Formula, System, Theory, Remark, C_Q(¹⁷O) [MHz], Asymmetry parameter η of the electric field gradient tensor
a-InGaZnO₄ at a low density of 4.75 g/cm³, "O atom (neighbours Ga at 1.84 Å (which has 4 O), Zn at 1.89 Å (3 O), In at 2.09 Å (4 O); 2.82 Å from the defect) at an O vacancy (charge +2; the missing O was bonded to 1 In, 1 Ga and 1 Zn; nearest metals In at 2.3 Å, Zn at 2.4 Å, Ga at 2.7 Å, Zn at 2.9 Å and Zn at 3.5 Å)", HSE06 on r2SCAN geometries, such values missed their lab check; a learned potential made the glass; includes a lasting rearrangement of the glass, 5.70, 0.18